* Sn<sub>6</sub>SiO<sub>8</sub> (space group I-4m2), Ru<sub>Sn</sub> center, 1/12 substitution: DFT-PBEsol substitution energy 4.32 eV